First-principles data

crystal; space group; case; functional; remark; result
a-InGaZnO4 cooled at a rate of 270 × 10¹² K/s; -; "O atom (bonded to 1 In, 2 Ga and 1 Zn; 2.67 Å from the defect) at an O vacancy (charge +2; the missing O was bonded to 2 In, 1 Ga and 1 Zn; nearest metals In at 2.3 Å, Zn at 2.5 Å, In at 3.0 Å, Ga at 3.3 Å and Ga at 3.4 Å)"; r²SCAN; "such values missed their lab check; a learned potential made the glass; includes a lasting rearrangement of the glass"; "C_Q (e²qQ/h) of ¹⁷O 1.35 MHz; asymmetry parameter η of the electric field gradient tensor 0.50"
clean Si(001)-2×1 with rebonded SB steps; -; "reaction GeH2(g) → GeH2* (addition to dangling bonds; the Ge atom bridges the two sites) at the two atoms of the upper terrace's last dimer (bare Si and bare Si), 4.73 nm² cell"; r²SCAN+rVV10; "not checked against measurements; other bonds change too; the product isn't quite the equation's; the steps were kept buckled, though a level form with spins is lower in some methods"; energy change on going from the separated reactants to the product -2.86 eV
pseudomorphic Pt on a MoS2 monolayer; -; 2 ML coverage; r²SCAN+rVV10; -; "surface work function 5.73 eV; shortest interfacial bond length to substrate S 2.26 Å; Bader atomic charge averaged over the first layer 0.08 e; layer-resolved Hirshfeld spin moment per atom of the top layer, absolute value 0.54 μ_B; top-layer εd relative to EF -1.80 eV"
TaC; Fm-3m; Al migration by the vacancy mechanism, on Ta's site, paired with a vacancy of Ta; optB86b-vdW on r²SCAN geometries; "not checked against measurements; activation energies built on it missed their lab check"; "Em (3D) 5.05 eV; highest transition-state energy among the impurity hops, referenced to the ground-state impurity–vacancy complex 2.13 eV"
polar orthorhombic (Pca21) Hf0.5Zr0.5O2 with Sr on 3.12% of the cation sites and compensating vacancies on 1.56% of the O sites; -; (001)-oriented film at -2% biaxial strain, single Zr16Hf15SrO63 special quasirandom structure; r²SCAN; not checked against measurements; theoretical band gap (counting any defect levels) 4.20 eV
bare Ru(0001) slab; -; "reaction [C2H5O]* + RuCp2 → C5H5* + [C2H5O]Ru(C5H5) (RuCp2 = bis(cyclopentadienyl)ruthenium) at a full inhibitor layer of ethanol (bound by EtOH → C2H5O* + ½ H2; 5.7 per nm²), 1.57 nm² supercell"; optB88-vdW//r²SCAN+rVV10; "not checked against measurements; a lower path may exist; from a constrained structure, not a true saddle"; transition-state energy relative to the separated reactants 2.95 eV
Cu(hfac)2 adsorbed on Al-terminated θ-CuAl2(001) precovered with 3.8 C2H5 per nm²; -; 1.83 nm² cell, hfac: hexafluoroacetylacetonate; RPBE//rev-vdW-DF2; "the same calculation in rev-vdW-DF2 missed its lab check on clean surfaces; the surface itself rearranges; it may split as it lands"; E_ads − E_ads(clean surface), positive if weaker 4.09 eV
gas-phase reaction GaMe2(NEt2) → GaMe2(NHEt) + C2H4; -; -; CCSD(T)//PBE0-D3(BJ); not checked against measurements; reaction enthalpy ΔHr at T = 298 K 71.7 kJ/mol
bond cleavage in isolated SnO(OH)⁻ giving SnO + OH⁻; -; -; ωB97M-V//ωB97X-D3(BJ); not checked against measurements; dissociation energy D_0 3.02 eV
H/Ge(100)-(2×1) with H-Ge-Ge-H dimers; -; etch step (*Ge)2(*GeH)GeH + HF(g) + H2O(g) → (*Ge)(*GeH)GeHF + *GeH + H2O(g) (HF breaking the Ge-Ge back bond, with H2O as the proton's relay), 1.28 nm² surface cell; HSE06-D3(BJ)//r²SCAN+rVV10; r2SCAN+rVV10 missed its lab check on barriers; "forward barrier from the adsorbed state 1.95 eV; transition-state energy relative to the separated reactants 1.23 eV; Ea,rev (from adsorbed products) 1.12 eV"
the reaction CH3C(O)CC(CH)O* + O* → CH2C(O)CC(CH)O* + OH* on Mo(110); -; -; harmonic transition-state theory on r²SCAN+rVV10//rev-vdW-DF2; the same calculation in rev-vdW-DF2 missed its lab check on barriers; "log₁₀(k1/s⁻¹), forward step, per site with θ = 1 for each adsorbed reactant, T = 200 °C -3.9; log₁₀(k1/s⁻¹), forward step, per site with θ = 1 for each adsorbed reactant, T = 300 °C -1.0; log₁₀(k1/s⁻¹), forward step, per site with θ = 1 for each adsorbed reactant, T = 400 °C 1.0; log₁₀(k_−1/s⁻¹), reverse step, per site with θ = 1 for each reacting adsorbate, T = 300 °C 8.2"
MgO; Fm-3m; As on O's site, charge -1, no free-carrier scattering; PBEsol (partly with r²SCAN force constants) + T-matrix and Boltzmann transport; "the same calculation in r2SCAN missed its lab check on dopants that give free carriers; the defect's scattering is probably a little low"; "defect concentration for a 10% reduction in lattice thermal conductivity at 300 K 1.4e+19 cm⁻³; defect concentration for a 50% reduction in lattice thermal conductivity at 300 K 2.3e+20 cm⁻³"
unsupported (101) nanosheet comprising 3 cationic layers of m-ZrO2 (P21/c); -; clean surface; r²SCAN+rVV10; "not checked against measurements; it may have no barrier to the lower form; only metastable; the k-mesh can miss a band edge"; "IP (average of both sides) 6.89 eV; mean electron affinity of the two faces 3.01 eV; theoretical band gap (counting any surface states) 3.87 eV"
amorphous indium-zinc oxide (1:3 In:Zn); -; "O atom (neighbours Zn at 1.90 Å (which has 3 O), Zn at 1.95 Å (4 O), In at 2.08 Å (5 O); 2.34 Å from the defect) at interstitial H (charge 0; as H on metal; nearest metals Zn at 1.7 Å, Zn at 1.9 Å, In at 2.1 Å, In at 2.7 Å and Zn at 3.1 Å)"; HSE06 on r²SCAN geometries; "a learned potential made the glass; the structure isn't a minimum in HSE06; this form is never the stable one in HSE06"; "local s spin magnetization inside the PAW sphere 0.004 electrons; p-projected spin density integrated over the atomic PAW sphere 0.098 electrons"
EtSH adsorbed on hydroxylated monoclinic HfO2(-111), with 2.3 terminal OH, 2.3 bridging OH and 2.3 H2O per nm²; -; non-dissociative adsorption, θ = 0.76 nm⁻²; rev-vdW-DF2//r²SCAN+rVV10; not checked against measurements; adsorption energy, defined as E(adsorbate/surface) − E(surface) − E(free adsorbate) -0.79 eV
α-phase Al2O3(0001) surface after hydroxylation, with an areal density of bridging OH of 15.3 nm⁻²; -; "reaction (O)2Al(OiPr)* + H2O → (O)2Al(OH)* + iPrOH (co-reactant's ligand exchange; following O-H* + AlMe2(OiPr) → O-AlMe(OiPr)* + CH4 and then O-H* + O-AlMe(OiPr)* → (O)2Al(OiPr)* + CH4; the grafted Al is bonded to one Al, two O and one OH of the surface), 1.37 nm² surface cell"; r²SCAN+rVV10; -; interatomic distance of the newly created Al-O bond in the reaction product 1.70 Å